Task: estimate the dielectric-dependent PBE0 result for the interface between a-Ga0.6Sc0.4O1.5 and GaN (remark: a learned potential made the glass).
Answer: calculated energy gap of the insulator 5.351 eV

Task: estimate the dielectric-dependent PBE0 result for amorphous Ga0.7Ta0.3O1.8 on GaN (remark: a learned potential made the glass).
Answer: calculated energy gap of the insulator 5.653 eV

Task: estimate the dielectric-dependent PBE0 result for the interface between a-La0.9Ga0.1O1.5 and GaN (remark: a learned potential made the glass).
Answer: calculated energy gap of the insulator 5.210 eV

Q: What does dielectric-dependent PBE0 give for the interface between a-Pr0.9Hf0.1O1.55 and InGaAs2 (remark: a learned potential made the glass; this method failed its lab check; 4f levels left out)?
A: The calculated energy gap of the insulator is 4.843 eV.